| compound | system | functional | remark | Cu 2p3/2 BE (vs. E<sub>F</sub>, one-point calibration to experiment) [eV] | XPS chemical shift of Cu 2p3/2 from the substrate component [eV] |
|---|---|---|---|---|---|
| pristine Cu(100) | surface Cu atom (bonded to 9 Cu, and to W of the adsorbate; 0.3 Å below the adsorbate-free surface's top heavy atom) beside the adsorbed product of the step WCl5 → WCl4* + Cl*, coverage 0.99 per nm² | PBEsol ΔSCF on r2SCAN+rVV10 geometries | its lab check passed, but had no case like this; may be in another magnetic state; the product may have lower forms | 933.02 | 0.21 |